According to DFT (r2SCAN), orthorhombic Au2HgSiS2Se2 (Fmm2, #42) (in the Ag2HgSiS2Se2 lattice) has an average distance from each atom to its closest neighbor of 2.323 Å and an Au-site bond length averaged over the 4 nearest neighbours of 2.581 Å.